DFT results

Compound	Method	Polycrystalline shear modulus G [GPa]	E<sub>iso</sub> [GPa]	Polycrystalline Poisson's ratio ν	Elastic stiffness constant C<sub>11</sub> [GPa]	Elastic stiffness constant C<sub>12</sub> [GPa]	Elastic stiffness constant C<sub>13</sub> [GPa]
spinel zinc thiochromite	HSE06	46.8	121	0.289	144	71.6	71.6